Calculated properties

DFT-r2SCAN run on SnTi8 (I4/mmm, tetragonal), neutral carbon at an interstitial site (C_i), 27-atom cell finished: DOS within ~0.4 eV of EF = 1.101 states/eV per atom
MACE-MPA-0 (machine-learned potential) run on RhFe3Zr2 (P63/mmc, hexagonal), neutral zirconium on the iron site (Zr_Fe), 36-atom cell, from the pure elements finished: defect formation energy = 0.9 eV
DFT (LDA) run on α-GaAgO2, bromine atom occupying an oxygen lattice site (Br_O), 12.5% Br finished: calculated largest eigenvalue gap in the neighborhood of the Fermi level = 0.359 eV, calculated energy of the lowest unoccupied state relative to the highest occupied state = 0.000 eV [experimental value: undoped GaAgO2 (α, delafossite, R-3m): band gap 2.38 eV]
DFT-HSE06 run on Fe4CoSi (P4/mmm) finished: magnetic moment = 2.1 Bohr magnetons per atom